Within r2SCAN+rVV10, hexagonal PdSe (P6_3/mmc) is found to have an E_form of -0.3 eV per atom. Within r2SCANh, triclinic HfMn7Na32O32 (P1) is found to have an E_form of -1.8 eV per atom. orthorhombic GaN4PZn2 (Pmn2_1) was studied in r2SCAN+rVV10, where its E_form equals -0.6 eV per atom. β-Rb2CO3 (Pnma) was studied in r²SCAN, where its E_form equals -1.9 eV per atom. In the lab, Rb2CO3 (P21/c) shows a formation enthalpy of -1136 kJ/mol (298 K).